Formula  Space group  Theory  Cell volume per atom [Å^3/atom]
Ti6CrMnIr4  Amm2, No. 38  HSE06  14.2